Computed values

## SiGeN2O (Cm), 2 + 2 superlattice
LDA results
Si–neighbour distance averaged over the 4 closest atoms: 1.707 Å
Ge–neighbour distance averaged over the 4 closest atoms: 1.808 Å

## SiGe (Pbcm, #57), m/n superlattice, m = 2, n = 2
PBEsol results
Si–neighbour distance averaged over the 4 closest atoms: 2.373 Å